Computed values

Calculations on an O vacancy with one H 2.9 Å away (charge 0; as H on metal; the missing O was bonded to 2 In, 1 Ga and 1 Zn; the metals nearest to the vacant site are Ga at 1.6 Å, In at 2.2 Å, In at 2.3 Å, Zn at 2.4 Å and Ga at 3.2 Å) in amorphous In-Ga-Zn-O (In:Ga:Zn = 3:1:1) with HSE06 on r2SCAN geometries (remark: not checked against measurements; a learned potential made the glass; the structure isn't a minimum in HSE06; it may ionize in a larger cell; this form is never the stable one in HSE06) yield an overall ESR hyperfine broadening from In, Ga and H nuclei (standard deviation σ) of 102.1 mT, a standard deviation σ of the entire In, Ga and H hyperfine pattern in ESR after removing the nucleus with the largest contribution of 15.0 mT and a spin participation number divided by the number of atoms in the cell (N ≈ 170) of 0.030.
Calculations on an O vacancy holding one H (charge 0; as H on metal; the missing O was bonded to 3 Ga; nearest metals Ga at 1.8 Å, Ga at 2.3 Å, Ga at 2.8 Å, Ga at 3.1 Å and Ga at 3.6 Å) in Ga₂O₃ in the amorphous state with HSE06 on r2SCAN geometries (remark: not checked against measurements; a learned potential made the glass; this form is never the stable one in HSE06) yield an overall ESR hyperfine broadening from In, Ga and H nuclei (standard deviation σ) of 154.3 mT, a standard deviation σ of the entire In, Ga and H hyperfine pattern in ESR after removing the nucleus with the largest contribution of 9.8 mT and a spin participation number divided by the number of atoms in the cell (N ≈ 180) of 0.020.
With HSE06 on r2SCAN geometries, we obtain for an O vacancy with one H 2.0 Å away (charge 0; as H on metal; the missing O was bonded to 3 In and 1 Zn; the metals nearest to the vacant site are In at 1.9 Å, Ga at 1.9 Å, In at 2.5 Å, In at 3.0 Å and Zn at 3.0 Å) in amorphous In-Ga-Zn-O (In:Ga:Zn = 4:1:1) (remark: not checked against measurements; a learned potential made the glass; the structure isn't a minimum in HSE06; it may ionize in a larger cell; this form is never the stable one in HSE06) an overall ESR hyperfine broadening from In, Ga and H nuclei (standard deviation σ) of 143.1 mT, a standard deviation σ of the entire In, Ga and H hyperfine pattern in ESR after removing the nucleus with the largest contribution of 45.6 mT and a spin participation number divided by the number of atoms in the cell (N ≈ 170) of 0.049.
With HSE06 on r2SCAN geometries, we obtain for an O vacancy holding one H (charge 0; as H on metal; the missing O was bonded to 3 In and 1 Ga; nearest metals Ga at 2.1 Å, In at 2.5 Å, In at 2.7 Å, In at 3.2 Å and In at 3.2 Å) in amorphous In-Ga-O with In:Ga = 1:1 (remark: not checked against measurements; a learned potential made the glass; this form is never the stable one in HSE06) an overall ESR hyperfine broadening from In, Ga and H nuclei (standard deviation σ) of 733.9 mT, a standard deviation σ of the entire In, Ga and H hyperfine pattern in ESR after removing the nucleus with the largest contribution of 12.2 mT and a spin participation number divided by the number of atoms in the cell (N ≈ 180) of 0.019.
Calculations on an O vacancy with one H 3.3 Å away (charge 0; as H on metal; the missing O was bonded to 1 In, 1 Ga and 1 Zn; the metals nearest to the vacant site are In at 1.7 Å, Zn at 2.1 Å, In at 2.2 Å, Ga at 3.4 Å and In at 3.5 Å) in amorphous In-Ga-Zn oxide (In:Ga:Zn = 2:1:2) with HSE06 on r2SCAN geometries (remark: not checked against measurements; a learned potential made the glass; this form is never the stable one in HSE06) yield an overall ESR hyperfine broadening from In, Ga and H nuclei (standard deviation σ) of 441.0 mT, a standard deviation σ of the entire In, Ga and H hyperfine pattern in ESR after removing the nucleus with the largest contribution of 37.0 mT and a spin participation number divided by the number of atoms in the cell (N ≈ 160) of 0.036.
With r²SCAN, we obtain for an O vacancy holding one H (charge 0; as H on metal; the missing O was bonded to 2 Ga and 2 Zn; nearest metals Zn at 1.7 Å, Zn at 2.0 Å, Ga at 2.2 Å, Ga at 2.4 Å and Zn at 3.4 Å) in InGaZnO₄ in the amorphous state (remark: not checked against measurements; a learned potential made the glass; this form is never the stable one in HSE06) an overall ESR hyperfine broadening from In, Ga and H nuclei (standard deviation σ) of 139.8 mT, a standard deviation σ of the entire In, Ga and H hyperfine pattern in ESR after removing the nucleus with the largest contribution of 27.5 mT and a spin participation number divided by the number of atoms in the cell (N ≈ 170) of 0.053.
With HSE06 on r2SCAN geometries, we obtain for an O vacancy with one H 3.5 Å away (charge 0; as H on metal; the missing O was bonded to 1 In, 1 Ga and 2 Zn; the metals nearest to the vacant site are In at 1.7 Å, In at 2.2 Å, In at 2.3 Å, Zn at 2.9 Å and Ga at 3.4 Å) in amorphous In-Ga-Zn-O (In:Ga:Zn = 4:2:3) (remark: not checked against measurements; a learned potential made the glass; this form is never the stable one in HSE06) an overall ESR hyperfine broadening from In, Ga and H nuclei (standard deviation σ) of 252.8 mT, a standard deviation σ of the entire In, Ga and H hyperfine pattern in ESR after removing the nucleus with the largest contribution of 62.2 mT and a spin participation number divided by the number of atoms in the cell (N ≈ 170) of 0.053.
Calculations on an O vacancy holding one H (charge 0; as H on metal; the missing O was bonded to 1 Ga and 3 Zn; nearest metals Zn at 1.7 Å, Zn at 2.0 Å, Ga at 2.2 Å, Zn at 2.7 Å and Zn at 3.0 Å) in amorphous Ga-Zn-O with Ga:Zn = 1:1 with r²SCAN (remark: not checked against measurements; a learned potential made the glass; it may ionize in a larger cell; this form is never the stable one in HSE06) yield an overall ESR hyperfine broadening from In, Ga and H nuclei (standard deviation σ) of 6.4 mT, a standard deviation σ of the entire In, Ga and H hyperfine pattern in ESR after removing the nucleus with the largest contribution of 5.3 mT and a spin participation number divided by the number of atoms in the cell (N ≈ 160) of 0.056.